{"formula": "alpha-quartz SiO₂", "xc": "r²SCAN+D3(BJ)", "remark": "doubtful: it includes the strain energy of another functional's geometry", "energy relative to the P41212 phase [meV atom⁻¹]": -14.16}